Computed values

[DFT (r2SCAN)] an O vacancy holding one H in amorphous In-Sn-Zn oxide (In:Sn:Zn = 4:1:1) (remark: a learned potential made the glass; not checked against measurements; leaves out levels buried in the valence band; some of its traps are shallow in r2SCAN, and may ionise in a larger cell): site-to-site standard deviation of the filled Kohn-Sham defect level, q = -1 = 0.44 eV
[hybrid DFT (HSE06)] V_O defect in amorphous In-Ta oxide, In/Ta = 5/1 (remark: a learned potential made the glass; probably too shallow; leaves out levels buried in the valence band; some of its traps are shallow in r2SCAN, and may ionise in a larger cell): site-to-site standard deviation of the filled Kohn-Sham defect level, q = 0 = 0.51 eV
[DFT (r2SCAN)] an O vacancy holding one H in amorphous In-W-Zn oxide (In:W:Zn = 3:1:2) (remark: a learned potential made the glass; not checked against measurements; leaves out levels buried in the valence band): site-to-site standard deviation of the filled Kohn-Sham defect level, q = -1 = 0.29 eV
[DD-PBE0] V_O defect in amorphous In-Y oxide, In/Y = 5/1 (remark: a learned potential made the glass; leaves out levels buried in the valence band; some of its traps are shallow in r2SCAN, and may ionise in a larger cell): site-to-site standard deviation of the filled Kohn-Sham defect level, q = 0 = 0.29 eV
[DD-PBE0] interstitial H in amorphous Sn-Zn oxide (Sn:Zn = 2:1) (remark: a learned potential made the glass; not checked against measurements; leaves out levels buried in the valence band; some of its traps are shallow in r2SCAN, and may ionise in a larger cell): standard deviation over sites of the occupied Kohn-Sham defect level, charge -1, hydroxyl beside two trapped electrons = 0.65 eV
[HSE06 (relaxed in HSE06)] O vacancy capturing one H in amorphous Ga-Sn-O (Ga:Sn = 1:1) (remark: a learned potential made the glass; not checked against measurements; leaves out levels buried in the valence band; some of its traps are shallow in r2SCAN, and may ionise in a larger cell): site-to-site standard deviation of the filled Kohn-Sham defect level, q = -1 = 0.30 eV